Calculated properties

Formula & Symmetry & System & Theory & Directionally averaged lattice contribution to the thermal conductivity at 300 K (MLFF + BTE) [W m-1 K-1] & Lattice thermal conductivity along the most conductive direction at 300 K from the Boltzmann transport equation with a machine-learned potential [W m-1 K-1] & Lattice thermal conductivity along the least conductive direction at 300 K (BTE, machine-learned potential) [W m-1 K-1] & Ratio of largest to smallest principal lattice thermal conductivity at 300 K from the phonon Boltzmann equation with a machine-learnt potential & Average isotopically pure lattice thermal conductivity at 300 K (BTE, machine-learning potential) [W m-1 K-1] & Mean frequency-normalised phonon linewidth at 300 K from MLIP-based Boltzmann transport [%] \\
\hline
CaMgBeSb2 & P3m1 & temperature: 300, grain: 50 & Boltzmann equation in PET-MAD, on a structure that the potential relaxed and DFT didn't & 3.05 & 3.26 & 2.63 & 1.24 & 3.07 & 3.3 \\
MgP2Zn2 & P-3m1 & temperature: 300 & Boltzmann equation in PET-MAD, on a structure that the potential relaxed and DFT didn't & 3.13 & 3.30 & 2.80 & 1.18 & 3.18 & 4.5 \\
LaS4Tl & P4/n & temperature: 300 & Boltzmann equation in PET-MAD, on a structure that the potential relaxed and DFT didn't & 1.06 & 1.26 & 0.67 & 1.87 & 1.07 & 4.0 \\
CLa2O5 & Cmcm & temperature: 300 & Boltzmann equation in PET-MAD, on a structure that the potential relaxed and DFT didn't & 3.53 & 3.73 & 3.27 & 1.14 & 3.55 & 3.9 \\
K2O2Zn & I4/mmm & temperature: 300 & Boltzmann equation in PET-MAD (on a structure that the potential relaxed and DFT didn't) & 2.60 & 3.20 & 2.30 & 1.41 & 2.60 & 5.3 \\
Cs2SnO2Te & Cmc21 & temperature: 300 & Boltzmann equation in PET-MAD, on a structure that the potential relaxed and DFT didn't & 0.62 & 0.70 & 0.57 & 1.23 & 0.62 & 5.5 \\
hexagonal lanthana & - & temperature: 300 & Boltzmann equation in PET-MAD (on a structure that the potential relaxed and DFT didn't) & 3.30 & 3.50 & 3.00 & 1.16 & 3.30 & 4.4 \\